{"formula": "amorphous In-Zn oxide (In:Zn = 1:2)", "case": "14 O atoms (those within 4 Å of the defect) at an O vacancy holding one H (charge -1; as H on metal; the missing O was bonded to 1 In and 3 Zn; nearest metals Zn at 1.9 Å, Zn at 2.1 Å, In at 2.3 Å, Zn at 2.4 Å and Zn at 2.8 Å)", "xc": "r²SCAN", "remark": "not checked against measurements; a learned potential made the glass; it may ionize in a larger cell; metals trap two of the electrons, and in HSE06 such forms are almost never as stable as charge +1; without the cell's charged background, about 0.2 eV higher per unit of positive charge", "average initial-state O 1s core-level binding energy shift relative to the same atoms in the defect-free structure [eV]": -0.10}
{"formula": "amorphous gallium zinc oxide with an atomic Ga:Zn ratio of 1:2", "case": "11 non-hydroxyl O atoms (those within 4 Å of the defect) at interstitial H (charge +1; as a hydroxyl; nearest metals Zn at 2.4 Å, Zn at 2.4 Å, Zn at 2.4 Å, Ga at 2.6 Å and Zn at 2.8 Å)", "xc": "r²SCAN", "remark": "not checked against measurements; a learned potential made the glass; includes a lasting rearrangement of the glass; without the cell's charged background, about 0.2 eV higher per unit of positive charge", "average initial-state O 1s core-level binding energy shift relative to the same atoms in the defect-free structure [eV]": 0.01}
{"formula": "amorphous indium gallium oxide with an atomic In:Ga ratio of 2:1", "case": "10 non-hydroxyl O atoms (those within 4 Å of the defect) at interstitial H (charge +1; as a hydroxyl; nearest metals Ga at 2.2 Å, Ga at 2.5 Å, In at 2.7 Å, In at 2.8 Å and Ga at 2.8 Å)", "xc": "r²SCAN", "remark": "not checked against measurements; a learned potential made the glass; without the cell's charged background, about 0.2 eV higher per unit of positive charge", "average initial-state O 1s core-level binding energy shift relative to the same atoms in the defect-free structure [eV]": 0.10}
{"formula": "amorphous oxide with a metal composition of In:Ga:Zn = 5:1:6", "case": "12 O atoms (those within 4 Å of the defect) at an O vacancy (charge 0; the missing O was bonded to 3 In and 1 Zn; nearest metals Zn at 1.6 Å, In at 2.1 Å, In at 2.3 Å, In at 2.8 Å and In at 2.9 Å)", "xc": "r²SCAN", "remark": "not checked against measurements; a learned potential made the glass", "average initial-state O 1s core-level binding energy shift relative to the same atoms in the defect-free structure [eV]": 0.03}